Simulation summary

[r2SCAN meta-GGA] Zr2Mo3N5 (P-6m2): ab-plane electron-phonon resistivity at 300 K = 37.34 μΩ·cm, phonon-induced electrical resistivity in the c direction at 300 K = 119.1 μΩ·cm, electron-phonon coupling constant λ = 0.496, average distance an electron travels between collisions at 300 K = 3.882 nm
[DFT-LDA] Ir2Si (Fm-3m): formation enthalpy = -0.5 eV atom⁻¹